ordered Ge₀.₂₅Si₀.₇₅(112̄0) slab (R3m), slab thickness 15.5 Å, H-passivated / DFT-r2SCAN / distance between the film's outermost nuclei other than H: 13.63 Å / shortest distance between two atoms other than H: 2.343 Å
SnSi3C2Ge2 (R3m), Bi substituting for Sn, 1 in 4 / rSCAN (remark: doubtful: it includes the strain energy of another functional's geometry) / substitution energy: 1.95 eV
MnCoGe(112̄0) slab (P6₃/mmc), 8.0 Å slab / DFT-PBEsol / density of states within about 0.2 eV of the Fermi level: 0.885 states/eV per atom / spin polarisation near the Fermi level: -11.84 % / largest spin moment on one atom: 2.783 μB
ZrSiC₂ (P6₃mc), Ga substituting for Si, substituted fraction x = 1/8 / DFT-PBEsol / lattice constant a: 3.307 Å / lattice constant c: 11.21 Å / change in volume per atom: 1.077 %
GeCo (Pm3̄m) / DFT-PBE (remark: doubtful) / formation energy: 0.01 eV per atom
Fe2SSe (P4mm) / DFT-r2SCAN / density of states within about 0.2 eV of the Fermi level: 0.574 states/eV per atom / mean Fermi velocity: 2.896 10⁵ m/s
TiMo₇N₈ (P3m1), neutral Mo-site vacancy (site 1 of 3), 32 atoms/cell / DFT-PBE / density of states within about 0.4 eV of the Fermi level: 0.453 states/eV per atom
Cd4Zn2S3Se3 (P3m1), neutral Cd vacancy (site 3 of 4), 36-atom cell / DFT-PBEsol / computed widest gap near the Fermi level: 0.615 eV / computed gap between filled and empty levels: 0.000 eV
ordered TiNCl₀.₅Br₀.₅, neutral Ti-site vacancy (site 2 of 2) in a sheet, 24 atoms/cell / DFT-PBE / height between the outermost atoms: 5.463 Å / mean outward shift of the defect site's first shell of neighbours: 0.085 Å / largest shift of a host atom: 0.213 Å
Sc2InAlN4 (R-3m) / DFT (LDA) (remark: doubtful: it includes the strain energy of another functional's geometry) / formation energy: -1.70 eV per atom
chalcopyrite CuGaS₂(110) slab, 11.3 Å slab / DFT-PBE / ionization energy: 5.33 eV
zinc-blende GaSb(110) slab (F4̄3m), 4.4 Å slab / DFT-PBE / surface energy: 0.36 J/m²
Mo₃CrN₄ (P3̄m1) / DFT-PBEsol / density of states within about 0.4 eV of the Fermi level: 0.503 states/eV per atom
Sr₃VRuO₇ (I4mm), neutral H interstitial defect, 24 atoms/cell / DFT-PBE (remark: doubtful) / density of states within about 0.4 eV of the Fermi level: 0.330 states/eV per atom / net spin moment of the cell: 2.455 μB / largest spin moment on one atom: 0.716 μB
IrPdSi₂ (Pmn2₁) / DFT-r2SCAN / density of states within about 0.4 eV of the Fermi level: 0.173 states/eV per atom
SnSb(100) slab (P4/mmm), 18.6 Å slab / DFT (LDA) (remark: doubtful) / density of states within about 0.2 eV of the Fermi level: 0.663 states/eV per atom